According to RPBE, diffusion of the pair of substitutional S and a vacancy on Si sites along the coincidence interface of tetragonal MoSi2(110) with bcc Ta(110) (matched at 3:7 surface cells, rotated by 24.7°, Ta strained by 1.4% and -3.1%) (remark: the same calculation in r2SCAN missed its lab check; an idealized interface) has a point-defect segregation energy from bulk MoSi2 (negative if exothermic) of -1.31 eV. At the DFT (r2SCAN) level, diffusion of the pair of substitutional S and a vacancy on Si sites along the (103)[010] symmetric tilt grain boundary in C11b MoSi2 (remark: not checked against measurements) shows a point-defect segregation energy from bulk MoSi2 (negative if exothermic) of -1.40 eV. At the r2SCAN+rVV10 level, diffusion of the interstitial N along the coincidence interface of tetragonal MoSi2(110) with two sheets of graphene (matched at 4:13 surface cells, rotated by 13.9°, graphene strained by 2.1% and 1.8%) (remark: the same calculation in r2SCAN missed its lab check; an idealized interface) shows a point-defect segregation energy from bulk MoSi2 (negative if exothermic) of -4.47 eV.